Computed values

LaZnSbN [R3m] / r²SCAN+D3(BJ)-ATM+SOC / near-Fermi-level density of states (DOS, window half-width ≈ 0.2 eV): 0.383 states/eV per atom / average Fermi velocity: 5.125 10⁵ m/s
ScTaB₄ [P6/mmm], cell parameters taken from ScVB₄ / rev-vdW-DF2 / near-Fermi-level density of states (DOS, window half-width ≈ 0.2 eV): 0.142 states/eV per atom
fcc Ir [Fm-3m], +1.6% biaxial strain in the (111) plane / HSEsol / near-Fermi-level density of states (DOS, window half-width ≈ 0.2 eV): 0.744 states/eV per atom / average Fermi velocity: 9.280 10⁵ m/s
Hf₂TiTe₆ [R-3] / r2SCAN / near-Fermi-level density of states (DOS, window half-width ≈ 0.2 eV): 0.326 states/eV per atom
Zr₃BN [R32], cell parameters taken from Zr₃CN / LDA / near-Fermi-level density of states (DOS, window half-width ≈ 0.2 eV): 0.541 states/eV per atom
ZrTe₂ [R-3m] / LDA / near-Fermi-level density of states (DOS, window half-width ≈ 0.2 eV): 0.329 states/eV per atom / average Fermi velocity: 5.559 10⁵ m/s
ZrTa₂N [P4/nmm] / r2SCAN / near-Fermi-level density of states (DOS, window half-width ≈ 0.2 eV): 0.616 states/eV per atom
Pt2Mo-type VNi2 [Immm], +3% uniaxial strain along [001] / HSE12s / near-Fermi-level density of states (DOS, window half-width ≈ 0.2 eV): 0.620 states/eV per atom / average Fermi velocity: 4.889 10⁵ m/s / strain energy: 6.548 meV per atom / uniaxial normal stress (compression negative): 6.182 GPa
Sr₂Bi₃ [Immm], cell parameters taken from Ba₂Bi₃ / PBEsol / near-Fermi-level density of states (DOS, window half-width ≈ 0.2 eV): 0.464 states/eV per atom
SrAuGa2Sn [Imm2] / HSE06 / near-Fermi-level density of states (DOS, window half-width ≈ 0.2 eV): 0.269 states/eV per atom
NbTa [Cmmm] / r²SCAN+D3(BJ) / near-Fermi-level density of states (DOS, window half-width ≈ 0.2 eV): 1.335 states/eV per atom / average Fermi velocity: 5.599 10⁵ m/s / orientationally averaged unscreened plasma frequency: 8.827 eV / ρ0λ averaged over transport directions: 4.215 10⁻¹⁶ Ω m²
HfTiIn [P4/nmm] / rMS-RPBEl / near-Fermi-level density of states (DOS, window half-width ≈ 0.2 eV): 0.898 states/eV per atom
Hf2V3Pt [R-3m] / PBEsol / near-Fermi-level density of states (DOS, window half-width ≈ 0.2 eV): 0.814 states/eV per atom / G_Hill: 82.00 GPa / Hill-averaged Young's modulus: 215.3 GPa / second-order elastic constant C11: 282.0 GPa / second-order elastic constant C12: 134.9 GPa / second-order elastic constant C13: 141.4 GPa
LaY₂Ga [Pmm2] / r2SCAN (remark: doubtful: it relaxed to a cell whose proportions differ from the given one's by over 8%) / near-Fermi-level density of states (DOS, window half-width ≈ 0.2 eV): 1.250 states/eV per atom / average Fermi velocity: 2.594 10⁵ m/s / G_Hill: 12.28 GPa / Hill-averaged Young's modulus: 33.62 GPa / orientationally averaged unscreened plasma frequency: 3.369 eV / ρ0λ averaged over transport directions: 14.37 10⁻¹⁶ Ω m²
ZrTiTe4 [C2/m], +2.4% uniaxial strain along [100] / mBEEF / near-Fermi-level density of states (DOS, window half-width ≈ 0.2 eV): 0.313 states/eV per atom
CaAlSi [I4₁md] / vdW-DF-cx / near-Fermi-level density of states (DOS, window half-width ≈ 0.2 eV): 0.359 states/eV per atom